formula & case & theory & remark & isotropic ¹¹⁵In hyperfine coupling a [MHz] & axial ¹¹⁵In hyperfine coupling b (A∥ = a + 2b) [MHz] \\
\hline
cubic In2O3 & point defect Sc_In, charge +1, spin 1/2, on the In site with 6 O at a mean 2.19 Å, about C1 symmetry, nucleus: In with 6 O at 2.12 to 2.21 Å, 2.21 Å from the atom with the most spin & HSE06 & the isotropic part lacks core polarization & -130 & -3.65 \\